Calculated properties

Crystal, Space group, Method, Transverse speed of sound in a polycrystal [km/s], Elastic Debye temperature [K]
Hg2CdBeTe4, I-4, r2SCAN, 1.647, 173.5
Pt4IrCo3Si4, I-42m, SevenNet-l3i5 (machine-learned potential), 1.820, 258.6
PbMgBa6O2, Fm-3m, PBEsol, 1.693, 176.6
W4V3Hf2, Immm, PET-MAD-S 1.6 (machine-learned potential), 2.167, 285.6
La2Pt8NiPd, P-6m2, r2SCAN, 2.207, 279.9
Ni2Fe, I41/amd, PBEsol, 3.421, 516.5
Mg10LaBa3Si6, I4mm, MACE-MPA-0 (machine-learned potential), 3.080, 347.8
La6SeSO6, R3, SevenNet-0 (machine-learned potential), 2.292, 271.4